With r²SCAN+rVV10, we obtain for the reaction H2O(g) → OH* + H* (dissociative adsorption) at two neighbouring rebonded atoms at a step's foot (bare Si and bare Si) on clean vicinal Si(001)-2×1 with rebonded SB steps (4.73 nm² slab cell) (remark: the steps were kept buckled, though a level form with spins is lower in some methods) a R(O-Si) in the transition-state geometry, new bond of 1.82 Å, a R(H-Si) in the transition-state geometry, new bond of 1.94 Å, a TS bond length of the O–H bond that is cleaved of 1.20 Å and a lower bound on the imaginary vibrational wavenumber of the transition state of 1036 cm-1.